Computed values

Calculations on the (110) facet of RbSiH3 (space group P2_1/m) (thickness t = 14.0 Å) with TASK yield a theoretical smallest direct gap of 3.458 eV.
With GGA-PBEsol, we obtain for the (110) facet of MnFe3Co (space group Imm2) (thickness t = 6.0 Å) (remark: doubtful) a net moment of 0.91 μB per atom.
With HSE, we obtain for Al substituting for Ni in NiCl2 (space group P63mc) (1 in 18) a theoretical widest gap near the Fermi level of 0.745 eV, a net spin moment of the cell of 33 μB and a largest spin moment on one atom of 1.631 μB. In experiments on undoped NiCl2 (phase not stated), the band gap is 4.7 eV (charge-transfer gap).
With r²SCAN+SOC, we obtain for P substituting for N in NbCrN (space group P4/nmm) (1 in 8) a substitution energy of 4.23 eV.
With r²SCAN+rVV10, we obtain for substitutional Li on the Na site (LiNa) in NaNiSO4F (space group C2/c) (sublattice concentration 1/4) (remark: not the ground state) a net spin moment of the cell of 8 μB and a largest spin moment on one atom of 1.731 μB.
With SG4, we obtain for Ba2SrPd4Sn3 (space group P-4m2) a density of states within about 0.4 eV of the Fermi level of 0.625 states/eV per atom.
With HSE, we obtain for Nb substituting for Zr in ZrVB4 (space group P6/mmm) (1 in 4) a density of states within about 0.4 eV of the Fermi level of 0.287 states/eV per atom.
With GGA-PBEsol, we obtain for a neutral Zn vacancy defect (VZn) (next to 4 S) in Mg2Zn4S5Te (space group P3) (36-atom host supercell, chemical potentials taken from the elemental phases) a defect formation energy of 4.17 eV.
Calculations on the (11-20) facet of ordered Ga0.25Al0.75As0.5Sb0.5 (space group P3m1) (thickness t = 6.3 Å) with GGA-PBEsol yield an electron affinity of 4.59 eV.
Calculations on substitutional Pb on the Al site (Pb_Al) in Ac2VAlO6 (space group Fm-3m) (sublattice concentration 1/4) with r²SCAN (remark: doubtful: the run may have ended in a false, metastable or unconverged electronic or spin state) yield a density of states within about 0.4 eV of the Fermi level of 0.314 states/eV per atom and a spin polarisation near the Fermi level of 99.78 %.
With SevenNet-l3i5 (machine-learned potential), we obtain for Y4ScSb5 (space group I4/m) an energy of formation of -1.12 eV per atom.
Calculations on a (100)-oriented film of Rh6CoPt2 (film thickness ~11 Å, plane indexed on the ordered lattice, Ir replacing the outermost Rh atoms) with GGA-PBEsol yield a work function of 5.22 eV.